DFT results

(0001) face of low quartz (α-SiO$_{2}$), terminated by geminal silanols at 9.7 per nm², surface O atom (bonded to Si; accepting an H bond from N, accepting an H bond from O; 0.1 Å above the adsorbate-free surface's top heavy atom) beside intact adsorbed HNMe2, adsorbate coverage of 0.70 per nm² | r²SCAN+rVV10 | d_O-Si 1.59 Å | H-to-acceptor distance in the hydrogen bond received from oxygen 1.52 Å | H-to-acceptor distance in the hydrogen bond received from nitrogen 1.31 Å
bare tungsten(110), reaction Hf(NMe2)4 → C8H23HfN4* + H* (by C-H scission; Hf(NMe2)4 = tetrakis(dimethylamido)hafnium) at a full inhibitor layer of (diethylamino)trimethylsilane (bound by SiMe3(NEt2) → SiC7H18N* + ½ H2; 2.0 per nm²), 1.48 nm² slab cell, gas phase at 10 Pa | transition-state theory on rev-vdW-DF2//r²SCAN+rVV10 (remark: not checked against measurements; an unconfirmed saddle; its electronic state is in doubt; the inhibitors move aside, over an unknown barrier; with estimated vibrations) | Arrhenius activation energy for reaction from the adsorbed state (250 °C) 1.33 eV | log10 of the first-order rate constant for reaction of the adsorbed species, in s⁻¹, at 250 °C -4.3
otherwise H-covered 4H-SiC(11-20), reaction C3H8(g) → CH(CH3)2* + H* (dissociative adsorption; CH(CH3)2 goes to the Si atom and H to the C atom) at two bonded surface atoms (bare Si and bare C), 1.07 nm² cell | RPBE//r²SCAN+rVV10 (remark: r2SCAN+rVV10 missed its lab check on barriers; a lower path may exist) | forward reaction barrier from the adsorbed state 1.56 eV | E$_{TS}$ relative to separated reactants 1.81 eV | barrier for the reverse reaction 3.08 eV | maximum uphill energy along the reaction pathway, from any state to any later one 1.81 eV
O at the symmetric tilt GB in hcp Ru with boundary plane (11$\bar{2}$2) and tilt axis [1$\bar{1}$00], interstitial dopant, areal concentration 1.06×10¹⁸ m⁻² | r2SCAN | shortest oxygen-ruthenium distance 1.96 Å | q$_{Bader}$(O solute) -1.03 e | dilation normal to the GB plane relative to the clean GB 0.05 Å
bare Si(100) with tilted surface dimers in a p(2×2) arrangement, etch step CH3Cl(g) → CH3 (on 1 Si) + Cl (on 1 Si) (CH3Cl breaking its C-Cl bond), periodic surface cell, 1.18 nm² in area | HSE06-D3(BJ)//r²SCAN+rVV10 (remark: not checked against measurements; its electronic state is in doubt) | ΔE (separated reactants → product, best site) -3.40 eV
beta-Si3N4 [P63/m], Ti on Si's site, net spin 0 μB at charge 0 and 1 μB at charge -1 | HSE06 + one-dimensional multiphonon theory (remark: such values missed their lab check badly, and real capture can be far faster) | σ$_{n}$(T = 300 K) for direct multiphonon capture of an electron at a defect of charge 0 1.8e-18 cm² | σ$_{n}$(T = 150 K) for direct multiphonon capture of an electron at a defect of charge 0 1.7e-18 cm² | σ$_{n}$(T = 450 K) for direct multiphonon capture of an electron at a defect of charge 0 3.2e-18 cm² | nonradiative electron capture coefficient at room temperature, direct multiphonon emission, for a center initially in charge state 0 2.5e-11 cm³/s | local Arrhenius activation energy of the electron-capture cross-section σ$_{n}$ at about 300 K, trap charge 0 before capture 0.02 eV
Si(OH)$_{3}$–OSi(OH)$_{3}$ + H$_{3}$O⁺(aq) (Si–O acid hydrolysis, SiO$_{2}$ cluster model), associative attack at 1 molar etchant, with 2 more water molecules included explicitly | ωB97M-V/SMD//B3LYP-D4 (remark: this method missed its lab check; probably too high, as the hydronium must stay beside the bond) | gas-phase electronic contribution to the activation free energy at 25 °C -62.4 kJ/mol | continuum solvation component of the Gibbs free energy barrier at 25 °C 84.4 kJ/mol | zero-point energy contribution to the Gibbs free energy of activation at 25 °C 8.2 kJ/mol | thermal enthalpy term ΔH‡_therm of the Gibbs energy of activation at 25 °C -1.8 kJ/mol | contribution of the entropy of activation to ΔG‡ at 25 °C (−TΔS‡) 53.8 kJ/mol
bare molybdenum(110), reaction MoCl5 → MoCl4* + Cl* at a full inhibitor layer of pivalic acid (bound by tBuCOOH → C5H9O* + O* + ½ H2; 2.6 per nm²), 1.54 nm² of surface per supercell | optB88-vdW//r²SCAN+rVV10 (remark: not checked against measurements; the inhibitors move aside, over an unknown barrier; the top may be a constrained point on the way into the layer) | E$_{TS}$ relative to the separated reactants -0.82 eV
CsCl-type AuCd, r2SCAN-relaxed structure | r²SCAN+SOC + Boltzmann transport with a constant mean free path (remark: the same calculation in r2SCAN missed its lab check; the lattice has imaginary phonons at 295 K in one or more functionals; the mean Hall coefficient's sign depends on the scattering that is assumed) | normal Hall coefficient at 295 K (low field, negative for n-type conduction) 0.392 ×10⁻¹⁰ m³/C
Al(Me-amd)(CH3)2 adsorbed on Al/Co-terminated CoAl(110), Me-amd: N,N'-dimethylacetamidinate | RPBE//rev-vdW-DF2 (remark: the same calculation in rev-vdW-DF2 missed its lab check; a bond is so stretched that an adsorbate may be little more than its pieces) | adsorption energy (negative values indicate binding) 0.02 eV | E$_{form}$ using solid Al and CH$_{4}$, NH$_{3}$ and H$_{2}$ gases as references 5.66 eV
SiH$_{3}$Cl/NiSi(111) (Ni/Si termination, Cp precoverage 1.9 nm⁻²), slab area 1.54 × 10⁻¹⁴ cm² per cell | rev-vdW-DF2 (remark: this method missed its lab check on clean surfaces; an adsorbed state may be short-lived) | adsorption energy (negative values indicate binding) -0.44 eV
an O vacancy with added N near the interface of amorphous HfO2 on amorphous In3GaZn2O8, 0.1 Å into the amorphous HfO2 from interface 1 | TASK (remark: one site in one model; a metastable level in HSE06; includes a wider rearrangement of the stack; the same calculation in HSE06 missed its lab check) | (+4/+3) charge transition level above the a-In$_{3}$GaZn$_{2}$O$_{8}$ VBM 0.84 eV | (+3/+2) charge transition level above the a-In$_{3}$GaZn$_{2}$O$_{8}$ VBM 0.59 eV
rutile TiO2 with 1 Ca for Ti and 2 interstitial H in 8 formula units, lowest arrangement found, stress-free, space group Cm, the ideal rutile cell's axes a ≤ b | PBEsol (remark: the same calculation in r2SCAN+rVV10 missed its lab check; undoped rutile TiO2 comes out much too soft) | soft-mode wavenumber along a 152 cm^-1 | b-axis soft-mode frequency 152 cm^-1 | soft-mode frequency along the c axis 101 cm^-1 | relative contribution of the soft mode to the lattice dielectric constant along a 0.12 | relative weight of the soft mode in the phonon part of the permittivity (E ∥ b) 0.17 | soft-mode fraction of the ionic dielectric constant along c 0.16
gaseous PtCl3, name: platinum trichloride | B2GP-PLYP-D3(BJ)//ωB97X-D3(BJ) (remark: not checked against measurements) | first vertical ionization energy 10.11 eV | adiabatic ionization energy (AIE) 9.68 eV | vertical electron affinity EA_v 3.98 eV | adiabatic electron affinity (AEA) 4.15 eV | vertical detachment energy (VDE) of the anion 4.28 eV
zirconium monosilicide [No. 63], jump of one host Zr atom into a neighboring Zr vacancy, d = 3.44 Å, Δ(x, y, z) = (0, 0.29, -0.5) in fractional coordinates | RPBE + a wind-force scattering model (remark: the same calculation in r2SCAN missed its lab check; the calculated sign isn't robust; its sign is often wrong in transition metals) | electron-wind coefficient K = Z*$_{wind}$ ρ for current along the jump (negative for a push along the electron flow) -4 uOhm cm
clean (111) surface of iridium, N atom (in C6H18HfN3; bonded to 2 C and Hf, and to Ir of the surface; one of 2 alike) of the adsorbed product of the step Hf(NMe2)4 → Hf(NMe2)3* + NMe2*, adsorbate coverage of 0.98 per nm² | PBEsol ΔSCF on r²SCAN+rVV10 geometries (remark: its lab check passed, but had no case like this; the product may have lower forms) | nitrogen 1s electron binding energy below the Fermi level after calibration against a single experimental peak 398.77 eV
the gas-phase reaction AsH2(tBu) + HF → AsH2F + isobutane | PBE0-D3(BJ) | molar enthalpy of reaction, Δ_rH_m, at 298 K -12.1 kJ/mol | reaction entropy ΔS$_{r}$ (298 K, 1 bar) 21 J/(mol K)
a-InGaZnO$_{4}$, 24 Ga atoms, pristine, quenched model 5 | HSE06 on r²SCAN geometries (remark: such values missed their lab check; a learned potential made the glass) | ⁷¹Ga C_Q magnitude averaged over all sites 17.3 MHz | mean abs(C_Q) of ⁷¹Ga (18 sites, Ga–O CN = 4) 17.1 MHz | mean abs(C_Q) of ⁷¹Ga (5 sites, Ga–O CN = 5) 19.6 MHz
pre-reaction adduct for gas-phase formation of NH$_{3}$ and Si(NH$_{2}$)$_{3}$(OCH$_{2}$CH$_{3}$) from CH$_{3}$CH$_{2}$OH and Si(NH$_{2}$)$_{4}$, singlet; second reactant: a molecular model of an amino group; surface modeled: silicon nitride | ωB97X-D3(BJ) | distance between the Si and O atoms that become bonded in the reaction 3.58 Å | bond order (Mayer) of the Si–O bond formed on going from reactants to products 0.00
RhAl [Pm-3m], free-standing 0.63 nm thick (110) film, 3 atomic layers, with 8 N atoms/nm² adsorbed in an ordered layer on the top face, 300 K, current along [001] | RPBE on rescaled r²SCAN geometries (remark: not checked against measurements; functionals differ widely on its moments) | width-normalised Sharvin conductance G$_{Sh}$/W 6.82 G₀/nm | G$_{ballistic}$/A 0.825 ×10¹⁵ S/m² | ballistic conductance per unit area normalised by its bulk value 1.72 | fraction of bulk conductivity at the same constant scattering time 1.05 | fraction of the adsorbate-free film's ballistic conductance along the same lattice direction 1.04
fluorinated wurtzite ZnO(10-10), with 11.9 F per nm², surface Zn atom (bonded to 2 F and O, and to Cl of the adsorbate; 1.4 Å below the adsorbate-free surface's top heavy atom) beside reacted HfCl4 (split into Cl3Hf (on F, O and Zn) and Cl (on Zn)), adsorbate coverage of 0.75 per nm² | HSE06 ΔSCF on r²SCAN+rVV10 geometries (remark: its lab check passed, but had no case like this; the surface is metastable, as it has a lower form; other products may be lower) | E$_{B}$(Zn 2p3/2) − E$_{B}$(substrate Zn 2p3/2) 1.27 eV
solid Hf(C5H4Me)2Cl2, molecular solid, orthorhombic Pnma, 4 formula units per unit cell | rev-vdW-DF2 (remark: this method missed its lab check on differences between like compounds; this functional's sublimation energies depend on the pseudopotentials) | magnitude of the static lattice energy (vibrations neglected) 122.7 kJ/mol | subl. enthalpy (298 K) 117.5 kJ/mol | cohesive energy of the crystal relative to unrelaxed molecules 126.4 kJ/mol | energy change on relaxing an isolated molecule from its crystal geometry -3.7 kJ/mol
boron nitride [No. 216], Ge on N's site at the intrinsic stacking fault on (111), charge state -1 | r2SCAN (remark: not checked against measurements) | dopant segregation energy at the site closest to the fault plane, taken from the side of the polar fault with the lower dopant energy, negative values meaning segregation is favored -0.247 eV
oxygen vacancy with incorporated chlorine near the interface between amorphous Al$_{2}$O$_{3}$ and the amorphous InGa$_{3}$Zn$_{2}$O$_{8}$ beneath it, a-InGa$_{3}$Zn$_{2}$O$_{8}$ side of interface 1, d = 0.3 Å | HSE06 (remark: one site in one model; shallow levels aren't counted) | most stable charge state over the full E$_{F}$ range of the a-InGa$_{3}$Zn$_{2}$O$_{8}$ bandgap 1 e
pair of Pt(111) electrodes separated by amorphous ZrO$_{2}$, Pt atom (bonded to 12 Pt at 2.74 to 2.83 Å; 4.6 Å into the electrode from the electrode's outer plane) in a stack | LAK ΔSCF on r²SCAN geometries (remark: atoms' shifts narrowly missed their lab check; one small model of the interface) | Pt 4f binding energy shift relative to the average peak position in the electrode interior 0.01 eV
amorphous phase of In-Ga-Zn-O with 1:1:4 cation stoichiometry, Ga atom (with a share of the trapped electrons; neighbours O at 1.88, 1.90 and 1.92 Å; nearest metal In at 2.58 Å; 1.55 Å from the defect) at an O vacancy holding one H (charge -1; as H on metal; the missing O was bonded to 1 In and 3 Zn; nearest metals Ga at 1.5 Å, In at 1.8 Å, Zn at 2.5 Å, Zn at 2.6 Å and Zn at 3.3 Å) | HSE06 ΔSCF on r²SCAN geometries (remark: not checked against measurements; a learned potential made the glass; metals trap two of the electrons, and in HSE06 such forms are almost never as stable as charge +1; without the cell's charged background, about 0.2 eV higher per unit of positive charge) | Ga 2p XPS binding energy shift vs. the mean over Ga atoms in the defect-free film -0.30 eV
aqueous-phase scission of the silicon–germanium bond in Si(OH)$_{3}$-GeH$_{3}$ (a molecular model for SiGe) by HF, associative attack at 1 molar etchant, with 3 more water molecules included explicitly | ωB97M-V/C-PCM//B3LYP-D4 (remark: this method missed its lab check; in ωB97M-V/SMD it lies below a neighboring minimum, so is no barrier from that side) | free energy of the third activated complex (H transfer) relative to the sum of the individual reactant free energies at 25 °C 29.4 kJ/mol
gas-phase dissociative electron attachment e⁻ + MoO2EtCl → MoO2Et + Cl⁻ | PBE0-D3(BJ)//ωB97X-D3(BJ) (remark: not checked against measurements) | thermodynamic threshold (T = 0 K) 0.75 eV
gaseous Cl2, name: chlorine | ωB97M-V without VV10//ωB97X-D3(BJ) | μ$_{tot}$ 0.00 D | mean electronic polarisability at zero frequency 4.62 Å^3
amorphous Al2O3 with 7.2 F per nm², surface F atom (bonded to 2 Al; 0.1 Å above the adsorbate-free surface's top heavy atom) beside intact adsorbed BCl3, coverage 0.90 per nm² | r²SCAN ΔSCF on r²SCAN+rVV10 geometries (remark: its lab check passed, but had no case like this; one small patch, and a learned potential made the glass; the surface is metastable, as it has a lower form; partly dissociated, with a bond stretched by over 18%; at best metastable, as a reacted form is lower; a bond of the surface opens) | F 1s binding energy (referenced to the vacuum level of the adsorbate-free surface, calibrated to one measured line) 692.63 eV
polar orthorhombic (Pca21) Hf$_{0.5}$Zr$_{0.5}$O$_{2}$ with Ti on 6.25% of the cation sites, (111) thin film under +3% epitaxial strain, equal biaxial, one Hf$_{15}$Zr$_{15}$Ti$_{2}$O$_{64}$ SQS supercell, single-domain, Cartesian 1 along the longest lattice vector of the polar cell, 3 along +P with fluorite as the zero of polarization | LDA (remark: not checked against measurements; linear only in small strains) | stiffness matrix element C44 74 GPa | stiffness matrix element C55 10 GPa | stiffness matrix element C66 91 GPa
gallium(III) nitride [No. 186], I3 (T2) stacking fault on (0001) | HSE06 on r²SCAN geometries (remark: not checked against measurements) | fault energy per unit area 68.7 mJ/m²